Simulation summary

Ca2LaSbO6 (R-3) by r2SCAN + SOC => spin splitting ΔE_VB 0.00 meV, k-linear spin-splitting coefficient of the valence band 0.00 eV Å, conduction-band spin splitting Δ_c 0.00 meV, conduction-band spin-splitting coefficient α 0.00 eV Å
COS (R3m) by r2SCAN + SOC => spin splitting ΔE_VB 0.00 meV, conduction-band spin splitting Δ_c 3 meV
BaSrMgTe3 (Pnma) by r2SCAN + SOC => spin splitting ΔE_VB 0.00 meV, k-linear spin-splitting coefficient of the valence band 0.00 eV Å, conduction-band spin splitting Δ_c 0.00 meV, conduction-band spin-splitting coefficient α 0.00 eV Å
Cs2CaZnF6 (P-3m1) by r2SCAN + SOC => spin splitting ΔE_VB 0.00 meV, k-linear spin-splitting coefficient of the valence band 0.00 eV Å, conduction-band spin splitting Δ_c 0.00 meV, conduction-band spin-splitting coefficient α 0.00 eV Å
LiLaSiO4 (P21/c) by r2SCAN + SOC => spin splitting ΔE_VB 0.00 meV, k-linear spin-splitting coefficient of the valence band 0.00 eV Å, conduction-band spin splitting Δ_c 0.00 meV, conduction-band spin-splitting coefficient α 0.00 eV Å
B2Cl4 (Pbca) by r2SCAN + SOC => spin splitting ΔE_VB 0.00 meV, k-linear spin-splitting coefficient of the valence band 0.00 eV Å, conduction-band spin splitting Δ_c 0.00 meV, conduction-band spin-splitting coefficient α 0.00 eV Å
TlSn2Br5 (I4/mcm) by r2SCAN + SOC => spin splitting ΔE_VB 0.00 meV, k-linear spin-splitting coefficient of the valence band 0.00 eV Å, conduction-band spin splitting Δ_c 0.00 meV, conduction-band spin-splitting coefficient α 0.00 eV Å
TiOF2 (C2221) by r2SCAN + SOC => spin splitting ΔE_VB 8 meV, conduction-band spin splitting Δ_c 2 meV